Simulation summary

Task: estimate the DFT (PBEsol) result for the band of the antisymmetric Si-C stretch of CH3 bonded to Si (mixed with the rock of CH3 bonded to Si; one mode per cell) at the reacting site after the step SiMe3(NMe2) → SiMe3* + NMe2* on InP(110), clean surface (1.5 nm² cell) (remark: not checked against measurements; the product may have lower forms; rough, from few k-points).
Answer: total in-plane IR intensity per cell (both components added) 15 km/mol

Task: estimate the DFT (PBEsol) result for the band of the torsion of OH bonded to Hf (the lower in wavenumber of 2 such; one mode per cell) at the reacting site before the step O-Hf(C5H5)(OH)2* + H2O → O-Hf(OH)3* + CpH (earlier: HfCp(NMe2)3 binds at O-H and loses NMe2 as HNMe2, then H2O replaces the grafted group's NMe2 with OH, releasing HNMe2 (twice)) on α-cristobalite SiO2(101) with 4.9 single silanols per nm² (1.6 nm² cell) (remark: not checked against measurements; less sure, as it couples to atoms that were held; rough, from few k-points).
Answer: total in-plane IR intensity per cell (both components added) 28 km/mol

Q: What does rev-vdW-DF2 give for the band of the antisymmetric Al-C stretch of CH2 bonded to Al and C (mixed with the bend of OH bonded to Al and Hf; one mode per cell) at the reacting site after the step O-H* + AlEt3 → O-AlEt2* + C2H6 on hydroxylated monoclinic HfO2(-111) with terminal and bridging OH densities of 2.3 and 2.3 nm⁻² respectively (1.3 nm² cell) (remark: not checked against measurements; the product may have lower forms)?
A: The infrared band strength per cell for out-of-plane polarisation is 1.5 km/mol.

Q: What does DFT (PBEsol) give for the band of the Ge-H stretch of GeH bonded to three Si (one mode per cell) at the reacting site before the step Cl* + H* → HCl(g) (at two neighbouring top atoms (Ge-Cl and Ge-H)) on otherwise hydrogen-covered silicon (111) face (1.2 nm² cell) (remark: not checked against measurements; rough, from few k-points)?
A: The total in-plane IR intensity per cell (both components added) is 0.1 km/mol.

Task: estimate the r2SCAN+rVV10 result for the band of the bend of OH bonded to two Al (the 3rd highest in wavenumber of 3 such; 4 modes per cell) at the reacting site after the step O-H* + (O)2HfCl2* → (O)3HfCl* + HCl (earlier: HfCl4 binds at O-H and loses Cl as HCl, then the grafted group loses Cl as HCl to another O-H) on hydroxylated α-Al2O3(0001), with 15.3 bridging OH per nm² (1.4 nm² cell) (remark: not checked against measurements; the product may have lower forms; less sure, as it couples to atoms that were held).
Answer: infrared band strength per cell for out-of-plane polarisation 44 km/mol

Task: estimate the DFT (PBEsol) result for the band of the rock of CH3 bonded to N (mixed with the antisymmetric N-C stretch of CH3 bonded to N; the 4th highest in wavenumber of 4 such; one mode per cell) at the reacting site before the step NMe2* → NMe* + CH3* (earlier: NMe2 is adsorbed alone) on adsorbate-free Mo(110) (1.1 nm² cell) (remark: not checked against measurements).
Answer: infrared band strength per cell for out-of-plane polarisation 0.0 km/mol

Q: What does DFT (PBEsol) give for the band of the C-H stretch of CH bonded to two C and O (one mode per cell) at the reacting site before the step O-AlMe(OiPr)* + H2O → O-Al(OH)(OiPr)* + CH4 (earlier: AlMe2(OiPr) monomer binds at O-H and loses Me as CH4) on amorphous InGaZnO4 with 6.9 OH per nm² (1.2 nm² cell) (remark: not checked against measurements; one small patch, and a learned potential made the glass)?
A: The infrared band strength per cell for out-of-plane polarisation is 8.1 km/mol.

Task: estimate the rev-vdW-DF2 result for the band of the rock of CH3 bonded to Al and Ru (the lower in wavenumber of 2 such; one mode per cell) at the reacting site after the step AlMe3 → AlMe2* + Me* on Ru(0001) with 0.25 ML of O in hcp hollows, (2×2) (1.0 nm² cell) (remark: not checked against measurements; the product may have lower forms).
Answer: infrared band strength per cell for out-of-plane polarisation 4.8 km/mol

Task: estimate the r2SCAN+rVV10 result for the band of the twist of SiH2 bonded to I and N (mixed with the bend of NH bonded to two Si; one mode per cell) at the reacting site after the step N-H* + SiH2I2 → N-SiH2I* + HI on β-Si3N4(0001) with 6.0 NH2/nm² and 6.0 NH/nm² (1.5 nm² cell) (remark: not checked against measurements; the product may have lower forms).
Answer: infrared band strength per cell for out-of-plane polarisation 30 km/mol

Q: What does r2SCAN+rVV10 give for the band of the N-H stretch of hydrogen-bonded NH2 bonded to Ga (one mode per cell) at the reacting site after the step N-H* + HfCl4 → N-HfCl3* + HCl on GaN(10-10) slab with a single H adsorbed on every top-layer N and a single NH2 on every top-layer Ga (1.0 nm² cell) (remark: not checked against measurements; the product may have lower forms)?
A: The infrared band strength per cell for out-of-plane polarisation is 0.6 km/mol.

Task: estimate the rev-vdW-DF2 result for the band of the skeletal bend at C bonded to three C and Pt (mixed with the rock of CH2 bonded to C and Ir; the 3rd highest in wavenumber of 3 such; one mode per cell) at the reacting site after the step Pt(MeCp)Me3 → C9H15Pt* + H* (Pt(MeCp)Me3 dissociates at a C-H bond of the ring's methyl) on bare Ir(111) (1.0 nm² cell) (remark: not checked against measurements; the product may have lower forms).
Answer: infrared band strength per cell for out-of-plane polarisation 0.0 km/mol